Calculated properties

With DFT-r2SCAN, we obtain for BeZn2CaO4 [I-42m] an ε∞ (r2SCAN) of 3.83.
Calculations on Na4WO5 [P-1] with DFT-r2SCAN yield an ε∞ (r2SCAN) of 3.21.